DFT results

When monoclinic Ga₆BN₂As₅ (Cm) is calculated with r2SCAN, the mean first-shell distance ⟨R⟩ for the B site is 1.505 Å.